* bare W(110) surface, reaction Ru(tmm)(CO)3 → C7H5O3Ru* + H* (by C-H scission; Ru(tmm)(CO)3 = tricarbonyl(trimethylenemethane)ruthenium) at a full inhibitor layer of butylphosphonic acid (bound by BuPO3H2 → PC4H10O3* + ½ H2; 5.4 per nm²), 1.48 nm² periodic slab, gas held at 10 Pa: transition-state theory on r²SCAN+rVV10 (remark: not checked against measurements; from a constrained structure, not a true saddle; the final products' energy is unknown; the inhibitors move aside, over an unknown barrier; with estimated vibrations) log₁₀ of the net reaction rate per surface site (s⁻¹) at 150 °C, side reactions ignored -53.8, log₁₀ of the net reaction rate per surface site (s⁻¹) at 250 °C, side reactions ignored -44.2, log₁₀ of the net reaction rate per surface site (s⁻¹) at 350 °C, side reactions ignored -37.6
* α-cristobalite SiO2(101) with 4.9 NH2 per nm², reaction N-H* + HfCl4 → N-HfCl3* + HCl, 1.63 nm² cell, gas at 10 Pa: transition-state theory on rev-vdW-DF2//r²SCAN+rVV10 (remark: this method missed its lab check on sticking probabilities; the slab has a lower form; the surface is metastable, as it has a lower form) log₁₀ of the net reaction rate per surface site (s⁻¹) at 150 °C, side reactions ignored -0.4, log₁₀ of the net reaction rate per surface site (s⁻¹) at 250 °C, side reactions ignored 1.0, log₁₀ of the net reaction rate per surface site (s⁻¹) at 350 °C, side reactions ignored 0.6, log₁₀ of the net reaction rate per surface site (s⁻¹) at 450 °C, side reactions ignored 0.2
* TiN(100) (clean surface), reaction Hf(NMe2)4 → C8H23HfN4* + H* (by C-H scission, on the surface's metal atoms; Hf(NMe2)4 = tetrakis(dimethylamido)hafnium) at a full inhibitor layer of aniline (bound by aniline → C6H6N* + ½ H2; 4.5 per nm²), 1.78 nm² periodic slab, gas held at 10 Pa: transition-state theory on optB88-vdW//r²SCAN+rVV10 (remark: not checked against measurements; from a constrained structure, not a true saddle; its electronic state is in doubt; the final products' energy is unknown; with estimated vibrations) log₁₀ of the net reaction rate per surface site (s⁻¹) at 150 °C, side reactions ignored -37.5, log₁₀ of the net reaction rate per surface site (s⁻¹) at 250 °C, side reactions ignored -31.7, log₁₀ of the net reaction rate per surface site (s⁻¹) at 350 °C, side reactions ignored -27.8
* bare Ru(0001), reaction Ru(EtCp)(dmpd) → C14H19Ru* + H* (by C-H scission; Ru(EtCp)(dmpd) = (2,4-dimethylpentadienyl)(ethylcyclopentadienyl)ruthenium) at a full inhibitor layer of bis(dimethylamino)dimethylsilane (bound by SiMe2(NMe2)2 → SiC6H17N2* + ½ H2; 1.9 per nm²), 1.57 nm² cell, gas at 10 Pa: transition-state theory on optB88-vdW//r²SCAN+rVV10 (remark: not checked against measurements; an unconfirmed saddle; assumes that the H is carried off; the inhibitors move aside, over an unknown barrier; with estimated vibrations) log₁₀ of the net reaction rate per surface site (s⁻¹) at 150 °C, side reactions ignored -2.2, log₁₀ of the net reaction rate per surface site (s⁻¹) at 250 °C, side reactions ignored -2.0, log₁₀ of the net reaction rate per surface site (s⁻¹) at 350 °C, side reactions ignored -1.8
* a-HfO2 with a surface OH coverage of 6.7 per nm², reaction O-H* + MoCl5 → O-MoCl4* + HCl at a full inhibitor layer of aniline (bound by aniline + OH* → C6H6N* + H2O; 4.2 per nm²), less one molecule per cell,, 1.19 nm² periodic slab, gas held at 10 Pa: transition-state theory on rev-vdW-DF2//r²SCAN+rVV10 (remark: not checked against measurements; its electronic state is in doubt; one patch of a glass that a learned potential made; other bonds change too; with estimated vibrations) log₁₀ of the net reaction rate per surface site (s⁻¹) at 250 °C, side reactions ignored 1.8, log₁₀ of the net reaction rate per surface site (s⁻¹) at 400 °C, side reactions ignored 1.0, log₁₀ of the net reaction rate per surface site (s⁻¹) at 550 °C, side reactions ignored 0.4
* bare Cu(111) surface, reaction Hf(NMe2)4 → Hf(NMe2)3* + NMe2* (Hf(NMe2)4 = tetrakis(dimethylamido)hafnium) at a full inhibitor layer of diethyl sulfide (bound by Et2S → C4H9S* + ½ H2; 2.7 per nm²), less one molecule per cell,, 1.48 nm² periodic slab, gas held at 10 Pa: transition-state theory on rev-vdW-DF2//r²SCAN+rVV10 (remark: not checked against measurements; an unconfirmed saddle; the inhibitors move aside, over an unknown barrier; the product can fall back, so it assumes a further step that takes 1 s; with estimated vibrations) log₁₀ of the net reaction rate per surface site (s⁻¹) at 150 °C, side reactions ignored -22.4, log₁₀ of the net reaction rate per surface site (s⁻¹) at 250 °C, side reactions ignored -21.6, log₁₀ of the net reaction rate per surface site (s⁻¹) at 350 °C, side reactions ignored -21.1
* hydroxylated monoclinic ZrO2(-111) with 4.5 bridging OH nm⁻², reaction O-H* + MoO2Cl2 → O-MoO2Cl* + HCl at a full inhibitor layer of trimethoxy(propyl)silane (bound by Si(nPr)(OMe)3 + H* → SiC5H13O2* + CH4O; 2.3 per nm²), 1.33 nm² periodic slab, gas held at 10 Pa: transition-state theory on optB88-vdW//r²SCAN+rVV10 (remark: not checked against measurements; no saddle was found; other bonds change too; the products lie above the transition state; with estimated vibrations) log₁₀ of the net reaction rate per surface site (s⁻¹) at 250 °C, side reactions ignored -7.7, log₁₀ of the net reaction rate per surface site (s⁻¹) at 400 °C, side reactions ignored -6.0, log₁₀ of the net reaction rate per surface site (s⁻¹) at 550 °C, side reactions ignored -4.9
* bare Mo(110) surface, reaction MoO2Cl2 → MoO2Cl* + Cl* at a full inhibitor layer of pyrrole (bound by pyrrole → C4H4N* + ½ H2; 4.6 per nm²), less one molecule per cell,, 1.54 nm² periodic slab, gas held at 10 Pa: transition-state theory on r²SCAN+rVV10 (remark: not checked against measurements; from a constrained structure, not a true saddle; the inhibitors move aside, over an unknown barrier; the product can fall back, so it assumes a further step that takes 1 s; with estimated vibrations) log₁₀ of the net reaction rate per surface site (s⁻¹) at 250 °C, side reactions ignored -19.8, log₁₀ of the net reaction rate per surface site (s⁻¹) at 400 °C, side reactions ignored -15.4, log₁₀ of the net reaction rate per surface site (s⁻¹) at 550 °C, side reactions ignored -12.6
* a-Si3N4 with 4.3 NH2/nm² and 4.3 NH/nm², reaction Mo(CO)6 → MoC6O6(NH2)* (in which the surface's Si-N bond parts, with what it took from the surface in brackets), 1.16 nm² periodic slab, gas held at 10 Pa: transition-state theory on r²SCAN+rVV10 (remark: this method missed its lab check on sticking probabilities; its edge-sharing tetrahedra may be unusually reactive; one patch of a glass that a learned potential made; the product can fall back, so it assumes a further step that takes 1 s; the slab has a lower form; with estimated vibrations) log₁₀ of the net reaction rate per surface site (s⁻¹) at 150 °C, side reactions ignored -13.0, log₁₀ of the net reaction rate per surface site (s⁻¹) at 250 °C, side reactions ignored -10.6, log₁₀ of the net reaction rate per surface site (s⁻¹) at 350 °C, side reactions ignored -9.1, log₁₀ of the net reaction rate per surface site (s⁻¹) at 450 °C, side reactions ignored -9.4
* 2×1-reconstructed Si(100) with both atoms of each dimer terminated by one H apiece, reaction Si-H* + HfCl4 → Si-Cl* + HfHCl3 at a full inhibitor layer of butylphosphonic acid (bound by BuPO3H2 + H* → PC4H10O3* + H2; 5.1 per nm²), less one molecule per cell,, 1.18 nm² periodic slab, gas held at 10 Pa: transition-state theory on rev-vdW-DF2//r²SCAN+rVV10 (remark: not checked against measurements; with estimated vibrations) log₁₀ of the net reaction rate per surface site (s⁻¹) at 150 °C, side reactions ignored -13.7, log₁₀ of the net reaction rate per surface site (s⁻¹) at 250 °C, side reactions ignored -11.2, log₁₀ of the net reaction rate per surface site (s⁻¹) at 350 °C, side reactions ignored -9.4
* Si0.5Ge0.5(100)-(2×1), with one H on each dimer atom, reaction Ge-H* + Ge2H6 → Ge-GeH3* + GeH4, 1.22 nm² cell, gas at 10 Pa: transition-state theory on r²SCAN+rVV10 (remark: this method missed its lab check on sticking probabilities; one random arrangement of the alloy; with estimated vibrations) log₁₀ of the net reaction rate per surface site (s⁻¹) at 150 °C, side reactions ignored -22.2, log₁₀ of the net reaction rate per surface site (s⁻¹) at 250 °C, side reactions ignored -17.9, log₁₀ of the net reaction rate per surface site (s⁻¹) at 350 °C, side reactions ignored -14.9, log₁₀ of the net reaction rate per surface site (s⁻¹) at 450 °C, side reactions ignored -12.7
* a-Ta2O5 with a surface OH coverage of 4.7 per nm², reaction OH* + aniline → NHPh* + H2O, 1.27 nm² periodic slab, gas held at 10 Pa: transition-state theory on r²SCAN+rVV10 (remark: this method missed its lab check on sticking probabilities; one patch of a glass that a learned potential made; the slab has a lower form) log₁₀ of the net reaction rate per surface site (s⁻¹) at 150 °C, side reactions ignored -2.5, log₁₀ of the net reaction rate per surface site (s⁻¹) at 250 °C, side reactions ignored -0.1, log₁₀ of the net reaction rate per surface site (s⁻¹) at 350 °C, side reactions ignored -0.2, log₁₀ of the net reaction rate per surface site (s⁻¹) at 450 °C, side reactions ignored -0.3
* amorphous Al2O3 with 7.2 OH per nm², reaction O-H* + MoO2Cl2 → O-MoO2Cl* + HCl at a full inhibitor layer of butyl(dimethylamino)dimethylsilane (bound by SiMe2(nBu)(NMe2) + H* → SiC6H15* + C2H7N; 2.7 per nm²), less one molecule per cell,, 1.11 nm² cell, gas at 10 Pa: transition-state theory on optB88-vdW//r²SCAN+rVV10 (remark: not checked against measurements; one patch of a glass that a learned potential made; the reference layer relaxed to a lower form; the slab has a lower form; with estimated vibrations) log₁₀ of the net reaction rate per surface site (s⁻¹) at 250 °C, side reactions ignored 0.2, log₁₀ of the net reaction rate per surface site (s⁻¹) at 400 °C, side reactions ignored -0.1, log₁₀ of the net reaction rate per surface site (s⁻¹) at 550 °C, side reactions ignored -0.2
* amorphous TiO2 with 4.1 OH per nm², reaction O-H* + MoO2Cl2 → O-MoO2Cl* + HCl at a full inhibitor layer of acetic acid (bound by AcOH + OH* → C2H3O2* + H2O; 4.1 per nm²), less one molecule per cell,, 1.46 nm² cell, gas at 10 Pa: transition-state theory on optB88-vdW//r²SCAN+rVV10 (remark: not checked against measurements; one patch of a glass that a learned potential made; with estimated vibrations) log₁₀ of the net reaction rate per surface site (s⁻¹) at 250 °C, side reactions ignored 2.3, log₁₀ of the net reaction rate per surface site (s⁻¹) at 400 °C, side reactions ignored 1.6, log₁₀ of the net reaction rate per surface site (s⁻¹) at 550 °C, side reactions ignored 1.2
* native copper oxide modeled as Cu2O(100) with 5.6 bridging OH nm⁻², reaction BuPO3H2 → O2P(OH)Bu* + H* (by O-H scission; BuPO3H2 = butylphosphonic acid), 1.43 nm² periodic slab, gas held at 10 Pa: transition-state theory on HSE06-D3(BJ)//r²SCAN+rVV10 (remark: r2SCAN+rVV10 missed its lab check on sticking probabilities; a lower path may exist; the product can fall back, so it assumes a further step that takes 1 s; with estimated vibrations) log₁₀ of the net reaction rate per surface site (s⁻¹) at 150 °C, side reactions ignored -1.6, log₁₀ of the net reaction rate per surface site (s⁻¹) at 250 °C, side reactions ignored -2.2, log₁₀ of the net reaction rate per surface site (s⁻¹) at 350 °C, side reactions ignored -4.5, log₁₀ of the net reaction rate per surface site (s⁻¹) at 450 °C, side reactions ignored -6.2
* clean C54-TiSi2(001), reaction [C6H6N]* + MoO2Cl2 → Cl* + [C6H6N]MoO2Cl* at a full inhibitor layer of aniline (bound by aniline → C6H6N* + H*; 4.5 per nm²), 1.57 nm² periodic slab, gas held at 10 Pa: transition-state theory on optB88-vdW//r²SCAN+rVV10 (remark: not checked against measurements; from a constrained structure, not a true saddle; the slab has a lower form; the top may be a constrained point on the way into the layer; with estimated vibrations) log₁₀ of the net reaction rate per surface site (s⁻¹) at 250 °C, side reactions ignored -8.2, log₁₀ of the net reaction rate per surface site (s⁻¹) at 400 °C, side reactions ignored -6.5, log₁₀ of the net reaction rate per surface site (s⁻¹) at 550 °C, side reactions ignored -5.8